Computed values

Crystal  System  Functional  Remark  Result
clean m-HfO2(001)  surface Hf atom (bonded to 4 O, and to 2 F of the adsorbate; 0.8 Å below the adsorbate-free surface's top heavy atom) beside intact adsorbed SiF4, surface coverage 0.95 nm⁻²  r2SCAN ΔSCF on r2SCAN+rVV10 geometries  its lab check passed, but had no case like this; the surface is metastable, as it has a lower form; its calibration, in a metal, may not carry over; at best metastable, as a reacted form is lower; a bond of the surface opens; less sure for a transition metal in a compound  binding energy Eb of the hafnium 4f7/2 level with respect to the vacuum level of the surface without adsorbates (calibrated to one measured line) 22.55 eV
hydroxylated (101) face of α-cristobalite SiO2 with 4.9 OH nm⁻² present as single silanols  gain peak (mostly the O-H stretch of OH bonded to Hf and Si) in the infrared difference spectrum (after less before, reacting groups only, field normal to the surface, 20 cm-1 line width) of the step O-HfCl2(OH)* + H2O → O-HfCl(OH)2* + HCl (earlier: HfCl4 binds at O-H and loses Cl as HCl, then H2O replaces the grafted group's Cl with OH, releasing HCl), in-plane cell area of 1.6 nm²  r2SCAN+rVV10  such values missed their lab check in r2SCAN+rVV10; the product may have lower forms  harmonic vibrational frequency 3714 cm⁻¹